Computed values

* dissociation of adsorbed Mo(CH2CHCCH2) into Mo* and CH2CHCCH2* on Mo(110): rev-vdW-DF2 Mo-C bond length in the transition state (breaking bond) 3.82 Å, transition-state imaginary-mode wavenumber with immobile slab atoms, sign dropped 58 cm^-1, Q_ads^TS (Bader, net) -1.42 e, ZPE correction to the forward barrier 0.00 eV
* decomposition of adsorbed Mo(NH3)(CO) to adsorbed Mo(NH3) and CO over the Mo/N-terminated (001) surface of β-Mo2N: rev-vdW-DF2 Mo-C bond length in the transition state (breaking bond) 3.33 Å, transition-state imaginary-mode wavenumber with immobile slab atoms, sign dropped 59 cm^-1, Q_ads^TS (Bader, net) -0.11 e, ZPE correction to the forward barrier -0.02 eV